Calculated properties

When Ag4AuGa (Amm2) is calculated with DFT (r2SCAN), the optical reflectivity R at 450 nm is 75 %, the optical reflectivity R at 550 nm is 81 %, the optical reflectivity R at 633 nm is 83 % and the optical reflectivity R at 650 nm is 84 %.